Calculated properties

With PBE, we obtain for Nb2HfGeO8 [No. 8] a formation energy of -2.54 eV per atom.

With PET-MAD-S 1.6 (machine-learned potential), we obtain for 27R-silicon carbide [No. 160] (uniaxial strain ε = -1.6% along [11-20]) an energy relative to the unstrained cell of 3.617 meV/atom and a uniaxial stress, positive in tension of -7.057 GPa.

With PW91, we obtain for MnRh2NiAl4 [Cmmm] a magnetic moment of 0.11 μB per atom.

With HSE06, we obtain for antifluorite lithium selenide [No. 225] a calculated band gap of 4.31 eV.